Computed values

compound  symmetry  system  method  remark  result
HfSeTe  #8  neutral Hf(Te) defect (site 3 of 3), 27-atom cell  r²SCAN+D3(BJ)  -  density of states N(E) averaged over approximately EF ± 0.4 eV 0.394 states/eV per atom
MgBe2Te3 (magnesium beryllium telluride)  #9  (010)-oriented surface, 12.6 Å film  r2SCAN  -  E_surf 0.40 J m⁻²
H2HfS2  #12  -  r²SCAN+D3(BJ)  -  arithmetic mean of the Voigt and Reuss shear moduli 14.51 GPa; VRH Young's modulus 35.13 GPa; Poisson's ratio (Voigt–Reuss–Hill average) 0.211
CaMg2MnSe4 (calcium magnesium manganese selenide)  #69  -  HSE06  -  calculated largest energy gap near the Fermi level 2.199 eV; calculated electronic gap between occupied and empty levels 2.199 eV; highest spin magnetic moment among all atomic sites 4.494 μB
Ca2CdI6 (calcium cadmium iodide)  #162  -  rVV10  without LO-TO splitting  ω_max(Γ) 193 cm-1
Cd4Hg2S5Se  #156  neutral H(i) defect, 36-atom cell, from the pure elements  PBEsol  doubtful: the cell, or its vacuum, may be too small for this result  formation enthalpy 1.04 eV
Fe7Ni intermetallic  #139  Au(Fe) defect (site 2 of 3), 1 in 28  r2SCAN  -  density of states N(E) averaged over approximately EF ± 0.4 eV 0.618 states/eV per atom; spin polarisation in the vicinity of the Fermi level -57.06 %; net magnetic moment of the simulation cell (spin only) 78.34 μB; highest spin magnetic moment among all atomic sites 2.995 μB
HfTa3C4  I4/mmm  neutral C vacancy (next to 1 Hf and 5 Ta), 32-atom cell, from the pure elements  r2SCAN  -  formation enthalpy 1.09 eV
Na2AgTlF6  R3  neutral Tl vacancy, 40-atom cell  r2SCAN  -  net magnetic moment of the simulation cell (spin only) 3 μB; highest spin magnetic moment among all atomic sites 0.558 μB
ThZn4 intermetallic  #139  (100)-oriented surface, 6.3 Å film  HSEsol  -  work function φ 4.02 eV
La2Rh3Ge (lanthanum rhodium germanide)  #194  Al(Ge) defect, 1 in 6  PBEsol  -  ΔE_sub -0.02 eV
SrMg9Y2 intermetallic  #166  neutral Mg(Y) defect, 48-atom cell, from the pure elements  AM05  doubtful: it includes the strain energy of another functional's geometry  formation enthalpy 0.37 eV